The (111) surface plane of antifluorite Rh₂P (9.5 Å slab) was studied in PBE, where its work function equals 4.5 eV.
The (010) surface plane of Ga₃As₂Sb (Imm2) (6.2 Å slab) was studied in PW91, where its work function equals 4.7 eV.
A (10-10) film of Nb2C (about 8 Å thick) was studied in PBE, where its work function equals 3.3 eV.
Within r2SCAN, the (100) surface plane of SnSi₄C₃Ge₂ (I4̄m2) (6.9 Å slab) is found to have a work function of 4.6 eV.
The (10-10) surface of HfTiN2 (P-3m1) (10.7 Å film) was studied in WC, where its work function equals 4.1 eV.
A (112̄0)-oriented slab of ordered InP₀.₅As₀.₅ (film thickness ~10 Å, {110}-oriented with respect to the parent cubic axes, Ga in place of the outermost In) was studied in PBEsol, where its work function equals 4.9 eV.
A 2D sheet of NbWS₄ (Cm) (N = 2 layers) was studied in LDA, where its work function equals 6.2 eV.
The (101̄0) surface plane of FePd (P6₃/mmc) (4.6 Å slab) was studied in PBE, where its work function equals 4.6 eV.
A (0001) film of Fe (about 10 Å thick, with Ni for the outermost Fe) was studied in PBEsol (remark: doubtful), where its work function equals 5.0 eV.
A substitutional Si impurity at the Ga site in a sheet of GaSe (1-in-18 replacement) was studied in PBE (remark: doubtful), where its work function equals 3.8 eV.
The (100) surface of Co2ZrSi2 (I4/mmm) (7.4 Å film) was studied in PBEsol, where its work function equals 4.6 eV.
Within revPBE, a (112̄0)-oriented slab of AsP (t ≈ 9 Å, outermost As atoms replaced with Ge) is found to have a work function of 4.6 eV.
The (010) surface of TiSi (Cmmm) (4.1 Å film) was studied in WC, where its work function equals 3.4 eV.
P substituting for Se in a sheet of HfSeTe (under +2.4% of biaxial strain in its plane, 8.33% P) was studied in PW91 (remark: doubtful), where its work function equals 5.5 eV.
A 2D sheet of MoSeTe (P6₃mc) (N = 4 layers) was studied in rev-vdW-DF2 (remark: doubtful), where its work function equals 5.7 eV.
Within revPBE+D3(BJ), the (10-10) surface of In (P63/mmc) (8.7 Å film) is found to have a work function of 3.8 eV. Experiment gives In (I4/mmm) a work function of 4.2 eV.
The (101) surface plane of Ir₂Cu (I4/mcm) (5.3 Å slab) was studied in PBE, where its work function equals 5.1 eV.
Within PBEsol, the (101̄0) surface plane of alpha-CaGe₂ (13.8 Å slab) is found to have a work function of 3.6 eV.
The (101̄0) surface plane of PtAu (R3̄m) (4.9 Å slab) was studied in r2SCAN, where its work function equals 5.7 eV.
Within LDA, the (100) surface plane of NbWSi₄ (C2/m) (16.0 Å slab) is found to have a work function of 4.4 eV.
A (100) film of GeTe (about 12 Å thick, with Pb for the outermost Ge) was studied in HSE06 (remark: doubtful: the step to a band edge, which was taken from another method's bands, may not hold here), where its work function equals 5.5 eV.
The (010) surface plane of ordered Ge₀.₅Si₀.₅P (Cm) (8.6 Å slab) was studied in LDA, where its work function equals 5.0 eV.
The (110) surface plane of NbWC₂ (P4/mmm) (4.4 Å slab) was studied in optB86b-vdW, where its work function equals 4.1 eV.
A 2D sheet of SnSeTe (P3m1) (N = 2 layers) was studied in PBE+D3(BJ) (remark: doubtful), where its work function equals 4.9 eV.